DFT results

When the reaction Hf* + F* + SiH4(g) → HfH* + SiH3F(g) at a top Hf atom (originally bonded to 6 F) on HfF$_4$ ($\bar{1}$11) (in-plane supercell area: 1.78 nm2) is calculated with ωB97M-V//r²SCAN+rVV10 (remark: not checked against measurements), the ΔE$_{rxn}$ for the ligand-uptake step is 0.93 eV.

We ran RPBE//r²SCAN+rVV10 on the reaction Hf* + F* + Sn(acac)2(g) → Hf(acac)* + SnF(acac)(g) at a top Hf atom (originally bonded to 6 F; already out on the surface, 6.3 Å from its lattice site) on surface-fluorinated monoclinic HfO$_2$($\bar{1}$11) (F coverage: 18.3 atoms/nm²) (1.31 nm² cell of a rebuilt version of the surface) (remark: not checked against measurements; the surface has many rebuilt forms, and lower ones may exist; the surface is metastable, as it has a lower form) and found that its ΔE$_{rxn}$ for the ligand-uptake step is -0.11 eV.

When the reaction Al* + F* + CH4(g) → Al(CH3)* + HF(g) at a top Al atom (originally bonded to 6 F) on α-AlF3(01-12) at its sixfold site (1.92 nm² cell) is calculated with r²SCAN+rVV10 (remark: not checked against measurements), the ΔE$_{rxn}$ for the ligand-uptake step is 2.17 eV.

When the reaction Ga* + NH3(g) → Ga(NH3)* at the added Ga atom (originally bonded to 6 F) on GaF3(01-12) with one added GaF3 unit (2.01 nm² cell) is calculated with ωB97M-V//r²SCAN+rVV10 (remark: not checked against measurements), the ΔE$_{rxn}$ for the ligand-uptake step is -1.74 eV.